We ran optB86b-vdW on rhombohedral copper zinc selenide CuZnSe$_2$ (space group #160) and found that its density is 5.50 g/cm³, its energy above competing phases is 37 meV/atom and its states at Fermi level is 0.48 per eV per atom.
When trigonal LiGe$_4$Se (space group #164) is calculated with r²SCAN+rVV10, the density is 4.70 g/cm³, the energy above competing phases is 45 meV/atom and the cohesive energy is 3.79 eV/atom.
When HfZr2Si2 (space group P4/mbm) is calculated with DFT-r2SCAN, the density is 7.50 g/cm³, the energy above competing phases is -9 meV/atom, the cohesive energy is 6.33 eV/atom and the states at Fermi level is 0.72 per eV per atom.
We ran DFT-r2SCAN on trigonal potassium copper platinum sulfide KCuPtS$_3$ (space group #162) and found that its density is 5.17 g/cm³, its energy above competing phases is 6 meV/atom and its cohesive energy is 3.91 eV/atom.
We ran r²SCAN+rVV10 on tetragonal titanium telluride TiTe$_4$ (space group #124) and found that its density is 6.34 g/cm³, its energy above competing phases is 24 meV/atom, its cohesive energy is 3.46 eV/atom and its states at Fermi level is 0.29 per eV per atom.
When monoclinic manganese iron cobalt arsenide MnFe$_3$CoAs$_4$ (space group #8) is calculated with DFT-r2SCAN, the density is 6.91 g/cm³, the energy above competing phases is 119 meV/atom, the cohesive energy is 3.83 eV/atom and the states at Fermi level is 0.39 per eV per atom.
When monoclinic AgZn$_6$AlTe$_2$S$_6$ (space group #8) is calculated with DFT-r2SCAN, the density is 4.60 g/cm³, the energy above competing phases is 64 meV/atom and the cohesive energy is 3.14 eV/atom.
When rhombohedral intermetallic FeIr$_4$Ga$_3$ (space group #146) is calculated with DFT-r2SCAN, the density is 15.12 g/cm³, the energy above competing phases is 87 meV/atom, the cohesive energy is 5.52 eV/atom and the states at Fermi level is 0.51 per eV per atom.
We ran DFT-r2SCAN on orthorhombic Y$_2$SiO$_4$Te (space group #57) and found that its density is 5.59 g/cm³, its energy above competing phases is 26 meV/atom and its cohesive energy is 6.48 eV/atom.
When trigonal TlVSiO$_5$ (space group #152) is calculated with r²SCAN+rVV10, the density is 4.64 g/cm³, the energy above competing phases is 64 meV/atom and the cohesive energy is 5.70 eV/atom.
We ran DFT-r2SCAN on orthorhombic calcium gold silicide Ca$_6$Au$_2$Si$_9$ (space group #42) and found that its density is 3.95 g/cm³, its energy above competing phases is 33 meV/atom, its cohesive energy is 4.21 eV/atom and its states at Fermi level is 0.25 per eV per atom.
When SbO2(OH)·H2O (space group Pc) is calculated with r²SCAN+D4, the density is 4.45 g/cm³ and the energy above competing phases is 17 meV/atom.
We ran r²SCAN+U on triclinic Ca$_4$NiFeMo$_2$O$_{12}$ (space group #2) and found that its density is 4.74 g/cm³ and its energy above competing phases is 23 meV/atom.
When tetragonal Y$_3$O$_3$TeI (space group #129) is calculated with DFT-r2SCAN, the density is 5.56 g/cm³, the energy above competing phases is 0 meV/atom and the cohesive energy is 6.21 eV/atom.
We ran DFT-r2SCAN on cubic intermetallic PtCuBe$_2$ (space group #225) and found that its density is 10.87 g/cm³, its energy above competing phases is 9 meV/atom, its cohesive energy is 4.77 eV/atom and its states at Fermi level is 0.29 per eV per atom.
When monoclinic Mn$_3$Ge$_2$O$_{10}$ (space group #12) is calculated with DFT-r2SCAN, the density is 4.25 g/cm³ and the cohesive energy is 4.94 eV/atom.